First-principles data

Ru (P63/mmc), periodically ordered alloy containing 1 Mg_Ru per 16 Ru lattice sites, neutral Ru15Mg supercell, space group P-6m2, uniaxial tension along [0001], all other stress components relaxed by PBEsol → true axial stress σt under 15% tensile strain 33.5 GPa, true axial stress σt under 17.5% tensile strain 32.9 GPa, true axial stress σt under 20% tensile strain 31.6 GPa